First-principles data

ωB97X-D3(BJ) run on gaseous SeH(NiPr2)⁻, doublet, in loosely held pieces, anion of: (diisopropylamido)hydridoselenium finished: Hirshfeld atomic charge of Se = -0.75 e, integrated spin density on the Se atom (Hirshfeld partitioning) = 0.00